Calculated properties

According to MACE-MPA-0 (machine-learned potential), Al2Ga4N3P3 in #21 (remark: without LO-TO splitting) has a highest Γ-point phonon frequency of 481 cm^-1.
At the HSE06 level, NiAs-type CuSn (remark: without LO-TO splitting) shows a highest Γ-point phonon frequency of 225 cm^-1.